Crystal & Symmetry & Method & Remark & Highest zone-center phonon frequency [cm-1] \\
\hline
As$_2$Ga$_3$P & Imm2, orthorhombic & DFT-PBEsol & without LO-TO splitting & 354 \\